DFT results

Crystal & Space group & System & Method & Remark & Result \\
\hline
3C-SiC & F-43m & interstitial Ta, charge +3, no free-carrier scattering & PBEsol (partly with r2SCAN force constants) + T-matrix and Boltzmann transport & the same calculation in r2SCAN missed its lab check on dopants that give free carriers; the defect's scattering is probably a little low; may not be converged in the phonon mesh; rough, as it's largely extrapolated to long waves; from a small supercell, whose images affect the defect strongly; rough, as a distortion around the defect is nearly unstable & lattice thermal conductivity (LTC) with 1 × 10^21 defects/cm^3 at T = 300 K 26.8 W/m-K \\
loss of one Cl atom from adsorbed SiCl$_{2}$(CH$_{3}$)$_{2}$ to the Ru(0001) surface, leaving SiCl(CH$_{3}$)$_{2}$* and Cl* & - & - & r2SCAN+rVV10//rev-vdW-DF2 & the same calculation in rev-vdW-DF2 missed its lab check & E$_{a}$ from the adsorbed reactant 0.68 eV; transition-state energy relative to the gas-phase reactant -0.24 eV \\
interface of fcc Cu(111) with overlying hcp Ru(10$\bar{1}$0) & - & listed from the bottom up, matched at 10:5 surface cells, strained by up to 1.8%, each crystal's close-packed rows turned from the last one's by 19° & DFT (PBEsol) & the same calculation in r2SCAN missed its lab check; an idealized interface & work of adhesion between lower Cu and upper Ru 3.63 J/m2 \\
amorphous In-Ga-Zn-O (In:Ga:Zn = 4:2:3) & - & In atom (bonded to 6 O at 2.09 to 2.25 Å) (the higher in coupling of 2 such), defect-free, quenched sample 2 & DFT (r2SCAN) & such values missed their lab check, which had only other elements; a learned potential made the glass; the sign means little, as η is near 1 & QCC C_Q for In-115 199 MHz; asymmetry parameter η of the electric field gradient tensor 0.95 \\